First-principles data

At the DFT-LDA level, a neutral Cu-on-Ru antisite in RuCuCo2Al4 (I4/mmm) (32-atom cell, from the pure elements) (remark: doubtful: it includes the strain energy of another functional's geometry) shows a defect formation enthalpy ΔHf of 0.9 eV.

According to r2SCAN meta-GGA, LiHg2InS4 (Pmn21) has an E_form of -0.7 eV per atom.

According to r2SCAN+rVV10, the (010) surface of Sc2In2GaN5 (Immm) (4.6 Å slab) has an E_surf of 1.2 J/m2.

At the r2SCAN meta-GGA level, the (010) surface of ordered Sn0.25Si0.25Ge0.5 (Pmc21) (H-terminated 7.1 Å slab) shows an ionization energy of 4.5 eV.

At the PET-OMat-S (machine-learned potential) level, Rb4Al3InGa2 (Imm2) shows a bulk elastic modulus of 18 GPa.

According to HISS, the (11-20) surface of PtBi2Se (R-3m) (5.9 Å slab) has a WF of 4.6 eV.

At the r2SCAN meta-GGA level, S incorporated on the N sublattice (S_N) (site 3 of 3) in Ti4VC2N3 (R3m) (site fraction 1/12) shows an average DOS within approximately ±0.4 eV of the Fermi level of 0.377 states/eV per atom.

According to r2SCAN+SOC, the (001) surface of TiBi4 (C2/c) (4.5 Å slab) has a WF of 3.9 eV.

At the GGA-PBEsol level, PbCdSn2TeSe3 (Pmmm) shows a volume per atom of 27 A^3/atom.

At the HSE06 hybrid DFT level, the (11-20) surface of NaBeSb (P63/mmc) (8.3 Å slab) shows an average nearest-neighbor distance ⟨dNN⟩ of 2.553 angstrom, a geometric slab thickness excluding atomic radii of 6.667 angstrom and a shortest interatomic contact of 2.256 angstrom.

At the HSE06+D3(BJ) level, a neutral vacant Se site (Vac_Se) (site 2 of 4) in TaSn2S2Se4 (P3m1) (36 atoms per supercell) shows an average DOS within approximately ±0.4 eV of the Fermi level of 0.198 states/eV per atom.

According to HSEsol, Au5AgGa (P4/mmm) has an average DOS within approximately ±0.4 eV of the Fermi level of 0.251 states/eV per atom.

According to r2SCAN+D4, Cd2Si2As3P (C2) has a conduction-band effective mass of 0.12 mₑ.

According to r2SCAN meta-GGA, Au incorporated on the Sn sublattice (Au_Sn) in A15 Ta3Sn (site fraction 1/8) has an average DOS within approximately ±0.4 eV of the Fermi level of 0.940 states/eV per atom.

At the SCAN+rVV10 level, Ag3In5Sn (Cm) shows an average DOS within approximately ±0.4 eV of the Fermi level of 0.377 states/eV per atom.

At the PET-OMat-S+D3(BJ) (machine-learned potential) level, CoIr3Sb4P4 (P1) shows an aggregate shear-wave velocity VS of 3.016 km/s and a Debye temperature derived from elastic moduli of 382.1 K.